With PBEsol, we obtain for S6TaTiV in #156 (fixed TiSnTaS6 cell) a net magnetic moment μ of 0.12 Bohr magnetons per atom. With r2SCAN, we obtain for Au3Cr in #221 (remark: not the ground state) a net magnetic moment μ of 0.00 Bohr magnetons per atom. With PBEsol, we obtain for CsS2V in #15 (under uniaxial strain of -3% in the [010] direction, other dimensions fixed) a net magnetic moment μ of 0.09 Bohr magnetons per atom. With HISS, we obtain for L10 NiPd (remark: doubtful: it relaxed to a cell whose proportions differ from the given one's by over 8%) a net magnetic moment μ of 0.82 Bohr magnetons per atom.